First-principles data

Compound; Space group; Case; Method; Anion-site hydrogen adsorption energy ΔE_ads [eV]
monoclinic gadolinium tungstate; #15; (010) slab; DFT (r2SCAN); 0.89
Mn3V2O8; Cmce; (110) surface; r2SCAN+U; -0.21
rhombohedral magnesium hafnate; #161; (11-20) slab; DFT (r2SCAN); 0.79
scheelite-type barium tungstate; #88; (001) slab; DFT (r2SCAN); 1.64
monoclinic Ca2Mn3O8; #12; (31-1) slab; DFT (r2SCAN); -1.24
orthorhombic Sr2La2O5; #63; (130) slab, on: anion; DFT (r2SCAN); 0.27
monoclinic Ca2CrNbO6; #14; (001) slab; r2SCAN+U; -0.21
monoclinic strontium molybdate(IV); #12; (021) slab; r2SCAN+U; -0.55
Sr2NiWO6; I4/m; (100) surface; r2SCAN+U; -0.14
orthorhombic Ga4Sb2O9; #55; (010) slab; DFT (r2SCAN); 0.99
orthorhombic TaVO5; #62; (100) slab; DFT (r2SCAN); -0.08
2H-AgFeO2; P63/mmc; (10-10) surface; r2SCAN+U; -0.57
orthorhombic GdVO3; #62; (100) slab; r2SCAN+U; 0.01
monoclinic YMnW2O8; #7; (010) slab, on: anion; r2SCAN+U; 0.02
monoclinic ZrVO4; #13; (010) slab, on: anion, u: V 0; r2SCAN+U with 0 eV on V; -0.55
monoclinic Li2V3Si3O10; #15; (10-1) slab; r2SCAN+U; 1.13